Task: estimate the rev-vdW-DF2 result for the reaction MoO2Br2* → MoOBr2* + O* on Mo(110) precovered with 14.3 Zn per nm² (1.12 nm² cell) (remark: DFT didn't follow the whole path).
Answer: Mo-O distance in the transition state (breaking bond) 3.09 Å, magnitude of the transition state's imaginary frequency (rigid slab) 21 cm-1, net Bader charge on the adsorbate in the transition state -1.48 e and zero-point correction to the forward barrier -0.02 eV